formula & functional & remark & result \\
\hline
the gas-phase reaction ZnMe(NEtMe) → ZnMe + NEtMe & CCSD(T)//PBE0-D3(BJ) & not checked against measurements & ΔH$_{diss}$(298 K) of the bond 315.2 kJ/mol \\
gas-phase reaction WCl5(NHtBu) → WCl5 + NHtBu & ωB97M(2)//PBE0-D3(BJ) & not checked against measurements; spin-orbit coupling is treated only roughly & ΔH$_{diss}$(298 K) of the bond 223.7 kJ/mol \\
gas-phase reaction Sn(NH2)(NMe2)3 → Sn(NMe2)3 + NH2 & ωB97M(2)//PBE0-D3(BJ) & not checked against measurements & ΔH$_{diss}$(298 K) of the bond 299.8 kJ/mol \\
gas-phase reaction Sb(nPr)Cl2 → SbCl2 + nPr & ωB97M(2)//PBE0-D3(BJ) & - & ΔH$_{diss}$(298 K) of the bond 245.3 kJ/mol \\
the gas-phase reaction SiEt(OMe)3 → Si(OMe)3 + Et & r2SCAN-D4//PBE0-D3(BJ) & - & ΔH$_{diss}$(298 K) of the bond 352.1 kJ/mol \\
gas-phase reaction SnCl2(NH2)2 → SnCl(NH2)2 + Cl & CCSD(T)//PBE0-D3(BJ) & - & ΔH$_{diss}$(298 K) of the bond 367.7 kJ/mol \\
gas-phase reaction SiMeF3 → SiF3 + Me & r2SCAN-D4//PBE0-D3(BJ) & - & ΔH$_{diss}$(298 K) of the bond 398.3 kJ/mol \\
the gas-phase reaction AlMe2Cl(NHMe2) → AlMe2Cl + HNMe2 & PBE0-D3(BJ) & this method missed its lab check & ΔH$_{diss}$(298 K) of the bond 133.6 kJ/mol; ΔS(298 K, 1 bar) for the reaction 174 J/(mol K) \\